Calculated properties

Calculations on the (11-20) surface of CSi3 (P3m1) (6.8 Å film) with r2SCAN meta-GGA yield a DOS within ~0.2 eV of E_F of 0.219 states/eV per atom.
Calculations on the (010) surface of TiSi (Cmmm) (8.4 Å film) with GGA-PBE yield a DOS within ~0.2 eV of E_F of 0.896 states/eV per atom.